r2SCAN+U gives K2Fe3(P2O7)2·2H2O in P21/c a mean Bader charge (K) of 0.89 e, a mean Bader charge (Fe) of 1.56 e, a mean Bader charge (H) of 0.63 e, a mean Bader charge (P) of 3.86 e and a mean Bader charge (O) of -1.53 e.
HSE06 predicts that Li3V(HPO4)(PO4)(OH) in C2/m has a sizes of the largest moments within atomic spheres (V) of 1.56 μB.